- AgAsTeO6 (P-31c): r2SCAN with spin–orbit coupling (remark: The undoped crystal's own electrons and holes change the coefficient by 10 μV/K or more up to 10¹⁸ per cm³ at 600 K and up to 10¹⁹ at 900 K, and the second set's often at heavier doping and lower temperature too. Those values, of which some even have their sign reversed, hang on the gap, and on giving electrons and holes the same relaxation time. r2SCAN usually makes a gap too narrow. HSE06 gives these bands a gap of 2.06 eV) ratio of a-axis electrical conductivity to relaxation time at 600 K without doping 0.0057 ×10¹⁸ per Ω m s, ratio of a-axis electrical conductivity to relaxation time at 900 K without doping 0.14 ×10¹⁸ per Ω m s, undoped electrical conductivity over relaxation time along the c axis at 600 K 0.0044 ×10¹⁸ per Ω m s, undoped electrical conductivity over relaxation time along the c axis at 900 K 0.10 ×10¹⁸ per Ω m s
- RuSrTeO$_6$ (P312, No. 149): r2SCAN and HSE06 wavenumber of the highest-lying longitudinal polar phonon 706 cm^-1
- BaYGe4N7 (P63mc): r²SCAN (remark: signs depend on the cell's orientation) piezo constant e15 -0.04 C/m2, piezo constant e31 -0.21 C/m2, piezo constant e33 0.35 C/m2
- C$_{18}$H$_{24}$CdN$_{10}$O$_6$ (P$\bar{1}$, No. 2), electrons: r2SCAN with spin–orbit coupling (remark: The electrons are so heavy that they may hop rather than move in bands, which the calculation assumes) thermopower at 600 K for a doping level of 1e+18 cm⁻³ -767 μV K⁻¹, thermopower at 600 K for a doping level of 1e+19 cm⁻³ -568 μV K⁻¹, thermopower at 600 K for a doping level of 1e+20 cm⁻³ -369 μV K⁻¹, thermopower at 600 K for a doping level of 1e+21 cm⁻³ -162 μV K⁻¹
- gold scandium sulfide AuScS$_2$ (R$\bar{3}$m, No. 166): r²SCAN cell volume per atom 22.8 Å³ per atom
- intermetallic Ba$_2$AgBi (Fm$\bar{3}$m, No. 225), holes: HSE06 with spin–orbit coupling thermopower at 300 K for a doping level of 1e+18 cm⁻³ 388 μV K⁻¹, thermopower at 300 K for a doping level of 1e+19 cm⁻³ 280 μV K⁻¹, thermopower at 300 K for a doping level of 1e+20 cm⁻³ 107 μV K⁻¹, thermopower at 300 K for a doping level of 1e+21 cm⁻³ 45 μV K⁻¹
- La2CuO4 (Cmce): HSE ε$_{inf}$ 4.76, refr. index 2.18, Δn 0.048, below-bandgap Fresnel reflectance 0.138, electronic dipole polarizability 12.7 Å³ per formula unit [expt.: electronic permittivity = 5]
- GeB$_4$O$_7$ (Pmn2$_1$, No. 31): r²SCAN largest phonon frequency in the Brillouin zone 1361 cm^-1, frequency of the highest longitudinal optical (LO) mode at the Γ point 1361 cm^-1, centroid of the phonon DOS 645 cm^-1, Debye temperature from the mean phonon frequency 1238 K, largest phonon band gap 0 cm^-1, ZPE 120.0 meV/atom